A surface O atom (bonded to Si, and to Cu of the adsorbate; 0.3 Å below the adsorbate-free surface's top heavy atom) beside the adsorbed product of the step O-Cu(hfac)* + N2H4 → O-Cu(NHNH2)* + Hhfac (earlier: Cu(hfac)2 binds at O-H and loses hfac as Hhfac) on hydroxylated α-cristobalite SiO2(101) (single silanols, 4.9 OH/nm²) (at a coverage of 0.61/nm²) was studied in r2SCAN ΔSCF on r2SCAN+rVV10 geometries (remark: its lab check passed, but had no case like this; the product may have lower forms), where its EB(O 1s) (adsorbate-free surface E_vac = 0, calibrated to one experimental line) equals 536.51 eV, its XPS chemical shift of O 1s from the substrate component equals -1.46 eV, its initial-state O 1s chemical shift referenced to the substrate signal equals -0.81 eV and its screening component of the substrate-referenced oxygen 1s binding-energy shift equals -0.65 eV.